CCHCHCHCCC/Mo(110) adsorption system
functional: rev-vdW-DF2
d(C_ads–Mo_surf), shortest: 2.04 angstrom
longest C-C bond length in the adsorbate: 1.44 angstrom